First-principles data

HSE06 + one-dimensional multiphonon theory run on quartz (SiO₂) in #154, Au atom occupying a Si lattice site (Au_{Si}), net magnetization 0 μB (q = -1), 1 μB (q = -2) (remark: a lower electronic state was found; one vibration describes it poorly; other routes probably dominate; the repulsion is overstated; such values missed their lab check badly, and real capture can be far faster) finished: electron capture cross-section σn at 300 K via direct multiphonon emission, defect charge q = -1 before capture = 8.6e-21 cm², electron capture cross-section σn at 150 K via direct multiphonon emission, defect charge q = -1 before capture = 3.4e-22 cm², electron capture cross-section σn at 450 K via direct multiphonon emission, defect charge q = -1 before capture = 4.1e-20 cm², Cn (300 K, direct multiphonon capture, defect charge q = -1 before capture) = 1.4e-13 cm³/s, Ea of the electron capture cross section around 300 K, defect initially in charge state -1 = 0.11 eV
HSE06 on r2SCAN+rVV10 geometries run on freestanding Hf₀.₅Zr₀.₅O₂ membrane with (100) faces and 8 cation layers, derived from the polar oIII polymorph (Pca2_1), polar c axis, alternating Hf/Zr planes, 2 × (O → 2 F) per 26 Å² surface cell on each side (remark: not checked against measurements; the k-mesh can miss a band edge) finished: electron affinity E_vac − EC (bulk EC, surface with positive bound polarization charge) = 4.55 eV, EA (bulk band edge, negative polar face) = 4.78 eV
ωB97M-V//ωB97X-D3(BJ) run on the gas-phase dissociation Mo(NtBu)2Cl⁺ → Mo(NtBu)Cl + NtBu⁺ (rearranged) (remark: not checked against measurements) finished: energy change on dissociation at 0 K = 2.91 eV
r2SCAN+rVV10 run on slab of hexagonal wurtzite AlN(0001) in contact on both sides with the (0001) surface of short-circuited ruthenium electrodes, 10 cation planes thick, hcp Ru strained to fit the film, abrupt single-domain model, planes counted from the interface that the polarization points away from (remark: not checked against measurements) finished: out-of-plane polar displacement of cations relative to anions in cation layer 1 = 0.57 Å, out-of-plane polar displacement of cations relative to anions in cation layer 2 = 0.59 Å, out-of-plane polar displacement of cations relative to anions in cation layer 3 = 0.59 Å, out-of-plane polar displacement of cations relative to anions in cation layer 4 = 0.59 Å, out-of-plane polar displacement of cations relative to anions in cation layer 5 = 0.59 Å, out-of-plane polar displacement of cations relative to anions in cation layer 6 = 0.59 Å
rev-vdW-DF2 run on Al(acetylacetonato)(CH₃)₂ on a (321)-oriented Mo substrate, acac: acetylacetonate (remark: some starts fell apart, so it may be short-lived) finished: Al–O bond length in the adsorbate = 2.01 Å
transition-state theory on optB88-vdW//r2SCAN+rVV10 run on amorphous Si3N4 with 4.3 NH2 and 4.3 NH per nm², MoF6 adsorbed, 1.16 nm² cell (remark: not checked against measurements; one patch of a glass that a learned potential made; the slab has a lower form) finished: Arrhenius activation energy Ea,des for desorption of the intact molecule, T = 250 °C = 1.00 eV, log10 of the rate coefficient for molecular desorption in s⁻¹ at 150 °C = 5.6, log10 of the rate coefficient for molecular desorption in s⁻¹ at 250 °C = 7.9, log10 of the rate coefficient for molecular desorption in s⁻¹ at 350 °C = 9.4, log10 of the rate coefficient for molecular desorption in s⁻¹ at 450 °C = 10.5
scalar-relativistic LDA run on two-atom system of uncharged Ca and Ir in free space, pair energy minus the sum of the isolated-atom energies, lowest state found (remark: not checked against measurements; lacks spin-orbit coupling, which matters here) finished: interaction energy at a separation of 1 Å = 134.1 eV, interaction energy at a separation of 1.1 Å = 81.03 eV, interaction energy at a separation of 1.2 Å = 48.17 eV, interaction energy at a separation of 1.3 Å = 27.42 eV, interaction energy at a separation of 1.4 Å = 14.36 eV, interaction energy at a separation of 1.5 Å = 6.292 eV
DD-PBE0 run on chlorine incorporated in place of oxygen in the amorphous InGaZnO₄ network, averaged over sites, Fermi level at EC, chemical potentials from ½Cl₂ and ½O₂ (remark: a learned potential made the glass; not checked against measurements) finished: E^f (q = +1) = 2.22 eV
ωB97M-V//ωB97X-D3(BJ) run on reaction Ag(N₂)⁺(g) → Ag⁺(g) + N₂(g) (remark: not checked against measurements) finished: energy change on dissociation at 0 K = 0.56 eV
RPBE on rescaled r2SCAN geometries run on Ir in #225, free-standing (111) slab, 3.11 nm thick,, 14 ML, T = 300 K, I ∥ [10-1] (remark: not checked against measurements) finished: conductance per unit width in the ballistic limit = 69.8 G₀/nm, ballistic conductance per unit area = 1.72 ×10¹⁵ S/m², per-area ballistic conductance ratio (G/A)/(G/A)_bulk = 0.863, conductivity relative to bulk at the same constant relaxation time = 0.732
transition-state theory on rev-vdW-DF2//r2SCAN+rVV10 run on a-Al₂O₃ (7.2 OH/nm²), reaction [C6H6N]* + MoCp2H2 → H* + [C6H6N]MoH(C5H5)2 (MoCp2H2 = bis(cyclopentadienyl)dihydridomolybdenum) at a full inhibitor layer of aniline (bound by aniline + OH* → C6H6N* + H2O; 4.5 per nm²), less one molecule per cell,, 1.11 nm² supercell, gas pressure 10 Pa (remark: not checked against measurements; from a constrained structure, not a true saddle; one patch of a glass that a learned potential made; the slab has a lower form; with estimated vibrations) finished: Ea(from adsorbed state, 250 °C) in the Arrhenius rate law = 2.88 eV, log10 k_fwd (k_fwd in s⁻¹, adsorbed reactant) at 250 °C = -15.5, decadic logarithm of the reaction probability per incident molecule at 250 °C = -28.1
PBEsol run on Al adatom on Al/Ti-terminated D022 Al3Ti(112), bulk-truncated surface (remark: the same calculation in r2SCAN missed its lab check on pure metals' adatoms; this ideal face wouldn't be stable in equilibrium) finished: hopping barrier along [11-1] = 0.56 eV, diffusion activation energy parallel to [11-1], including the defect formation energy, for the stoichiometric crystal at 300 °C = 1.18 eV, activation energy for migration across [11-1] = 0.50 eV, activation energy for diffusion perpendicular to [11-1] (formation + migration), stoichiometric crystal at 300 °C = 1.12 eV, ETS − E(lowest metastable state) on the migration path across [11-1] = 0.20 eV
HSE06 run on monoclinic ZrO₂, As atom occupying a Zr lattice site (As_{Zr}), charge -2, spin 1/2, about C1 symmetry, nucleus: O with 3 Zr at 2.06 to 2.17 Å, 3.34 Å from the atom with the most spin (remark: this charge is never the stable one) finished: smallest-magnitude principal value of the ¹⁷O hyperfine tensor = -7.74 MHz, ¹⁷O principal hyperfine coupling constant (middle by magnitude) = -7.92 MHz, largest-magnitude principal value of the ¹⁷O hyperfine tensor = -16.1 MHz, core correction A1c to the ¹⁷O Fermi-contact hyperfine coupling = 1.97 MHz
harmonic transition-state theory on rev-vdW-DF2 run on the reaction Al(CH3CH(CH2)CH3)3* → Al(CH3CH(CH2)CH3)2* + CH3CH(CH2)CH3* on Al/Ni-terminated NiAl(110) precovered with 1.8 (Cp) per nm², 1.64 nm² cell (remark: this method missed its lab check on clean surfaces' barriers; an adsorbed state may be short-lived; the saddle has no imaginary mode on a rigid slab; getting through the layer probably has a higher barrier; may be too fast, as any rise to the separated fragments isn't counted) finished: log10 k_fwd (s⁻¹) at 200 °C = 8.0, log10 k_fwd (s⁻¹) at 300 °C = 8.6, log10 k_fwd (s⁻¹) at 400 °C = 8.9
PBEsol on HSE06 geometries run on HfSiO4 in I41/amd, N on O's site, charge +2, spin 1/2, about C1 symmetry, nucleus: Hf with 7 O at 2.01 to 2.46 Å and 1 N at 2.19 Å, 2.19 Å from the atom with the most spin (remark: a lower, rearranged state exists; the isotropic part lacks core polarization) finished: ¹⁷⁷Hf Fermi contact hyperfine interaction = -10.3 MHz, ¹⁷⁷Hf anisotropic hyperfine parameter b (A∥ = a + 2b) = -0.44 MHz
r2SCAN run on amorphous phase of In-Ga-Zn-O with 2:1:2 cation stoichiometry, Ga atom (bonded to 5 O at 1.82 to 2.25 Å), quenched structure 2, no defects (remark: such values missed their lab check; a learned potential made the glass) finished: C_Q (e²qQ/h) of ⁷¹Ga = -16.4 MHz, electric field gradient asymmetry parameter = 0.39
RPBE//rev-vdW-DF2 run on O₃ adsorbed on a (0001) ruthenium surface already carrying 1.9 ethylcyclopentadienyl ligands per square nanometer, periodic surface cell of 1.59 square nanometres (remark: the same calculation in rev-vdW-DF2 missed its lab check on clean surfaces; includes a transfer of charge that depends on the cell, and is probably overstated; an adsorbed state may be short-lived; only a state on top of the layer, and a chemisorbed one may have been missed; it may split as it lands) finished: E_ads (negative if bound) = -0.62 eV
rev-vdW-DF2 run on the reaction PO* → O* + P* on Si-terminated IrSi(011) (axes b < a < c) (remark: not checked against measurements) finished: reaction energy with each species adsorbed separately = 1.30 eV
r2SCAN + a Boltzmann size-effect model run on Li₂AgAl in #216, (110) surface orientation, in-plane transport direction orthogonal to [1-10], no grain boundaries, purely diffuse surface scattering (remark: not checked against measurements; its bulk resistivity comes from a calculation that missed its lab check) finished: electrical resistivity at T = 295 K for a square cross-section interconnect line with 5 nm width = 23.7 μΩ-cm, electrical resistivity at T = 295 K for a square cross-section interconnect line with 10 nm width = 15.2 μΩ-cm, electrical resistivity at T = 295 K for a square cross-section interconnect line with 20 nm width = 10.8 μΩ-cm
rev-vdW-DF2//r2SCAN+rVV10 run on amorphous MoO3 with 4.1 OH per nm² (a model of molybdenum's native oxide), reaction [C6H6N]* + MoCl5 → Cl* + [C6H6N]MoCl4 at a full inhibitor layer of aniline (bound by aniline + OH* → C6H6N* + H2O; 2.7 per nm²), 1.46 nm² cell (remark: not checked against measurements; from a constrained structure, not a true saddle; one patch of a glass that a learned potential made) finished: ETS relative to the separated reactants = 0.35 eV, ETS − EIS, with the adsorbed state as initial state (IS) = 1.38 eV
TASK on r2SCAN geometries run on phosphorus-doped Si₃Ge (space group P-4m2) at a dopant concentration of 1.5×10²¹ cm⁻³ (12.5% of the germanium sites), ordered alloy, neutral dopants in a periodic supercell, undoped r2SCAN lattice parameters, without SOC (remark: not checked against measurements) finished: Fermi energy measured from the bottom of the conduction band for rigid filling of the undoped host bands with as many electrons = 0.611 eV, Fermi-level density of states N(EF) for the same number of electrons in rigid host bands = 6.1e+21 per eV per cm³
r2SCAN+rVV10//rev-vdW-DF2 run on the reaction Ti(N(CH3)2)(NH2)* → Ti(N(CH3)2)(NH)* + H* on N/Ti-terminated TiN(100) (remark: the same calculation in rev-vdW-DF2 missed its lab check; the barrier may be too low, as DFT didn't follow the whole path) finished: reaction barrier measured from the adsorbed reactant = 0.86 eV
r2SCAN+rVV10 run on Rh(111) (clean surface), surface Rh atom (bonded to H and 9 Rh; level with the adsorbate-free surface's top heavy atom; one of 4 alike) beside reacted SiH2(NMe2)2 (split into C4H12N2Si (on Rh) and 2 × H (on Rh)), 1.01 nm⁻² coverage (remark: other products may be lower) finished: Rh–H bond length = 1.88 Å, min. Rh-Rh bond distance = 2.63 Å, maximum Rh–Rh bond length = 2.72 Å
HSE06 run on wurtzite AlN with Ca on 8.33% of the cation sites and Ta on 4.17% of the cation sites, stress-free, one quasi-random Al42Ca4Ta2N48 cell (remark: not checked against measurements) finished: lattice parameter a = 3.179 Å, lattice constant c = 5.029 Å
r2SCAN run on AuAl in P21/m, interstitial N, cell with β = 92° finished: Ω_rel (supercell size: 240 sites) = 12.5 Å^3, nearest defect atom–Al distance = 1.83 Å, net atomic charge of the N defect atom from Bader analysis = -2.21 e
rev-vdW-DF2//r2SCAN+rVV10 run on bulk HfF4 in C2/c, etch reaction HfF4(s) + 3 H2(g) → HfH3F(g) + 3 HF(g) (remark: only r2SCAN+rVV10 has a lab check's verdict) finished: overall ΔE per removed atom = 8.80 eV
PBEsol run on Cu in Fm-3m, adsorbed atomic F on the (111) surface, unreconstructed, with the A step (close-packed, with a square microfacet), on the vicinal (557) surface with terraces 12.4 Å wide, one F per 7.6 Å of step, with F in the terrace's middle, in an fcc hollow, bonded to 3 Cu of the terrace finished: height relative to the unrelaxed terrace = 1.40 Å, d_min(F-Cu) = 2.06 Å
optB88-vdW//r2SCAN+rVV10 run on a-HfO₂ (6.7 OH/nm²), reaction O-H* + Hf(NMe2)4 → O-Hf(NMe2)3* + HNMe2 (Hf(NMe2)4 = tetrakis(dimethylamido)hafnium) at a full inhibitor layer of (diethylamino)trimethylsilane (bound by SiMe3(NEt2) + H* → SiC3H9* + C4H11N; 2.5 per nm²), 1.19 nm² periodic slab model (remark: not checked against measurements; one patch of a glass that a learned potential made; the top may be a constrained point on the way into the layer) finished: ETS relative to the separated reactants = 0.41 eV, ETS − EIS, with the adsorbed state as initial state (IS) = 1.56 eV, ETS(inhibited) − ETS(uninhibited), each at its best site = 2.42 eV
HSE06-D3(BJ)//r2SCAN+rVV10 run on bare GaAs(111)A(2×2) slab, reaction CBr4(g) → CBr3* + Br* (dissociative adsorption; CBr3 goes to the As atom and Br to the Ga atom) at two bonded surface atoms (bare Ga and bare As), 1.66 nm² simulation cell (remark: not checked against measurements; other bonds change too) finished: reaction energy from separated reactants to product = -1.79 eV
r2SCAN-D4//ωB97X-D3(BJ) run on gas-phase protolysis Ru(C2H5)Cp(CO)2 + HCl → Ru(C2H5)Cl(CO)2 + CpH (remark: the same calculation in ωB97M-V missed its lab check on transition metals' reaction enthalpies) finished: ΔHr(T = 298 K) = 89.2 kJ mol⁻¹
HSE06 (partly with r2SCAN force constants) + T-matrix run on zinc blende InAs, As vacancy, in the q = +1 charge state (remark: not checked against measurements; the defect's scattering is probably a little low; a weak resonance can come from the cell's size; a lower structure may have been missed; this charge state may not be the stable one) finished: frequency of resonant phonon scattering = 2.5 THz
r2SCAN+rVV10 on rev-vdW-DF2 geometries run on unmodified tungsten (110), ordered monolayer of the thiol C6H5F9S (R-SH → RS* + ½ H2, R = 1H,1H,2H,2H-perfluorohexyl), 2.36 molecules/nm², 1 per cell (remark: not checked against measurements) finished: grafting energy per molecule from the vapour onto the ungrafted surface (favourable when negative) = -3.15 eV, work function of the bare surface = 5.01 eV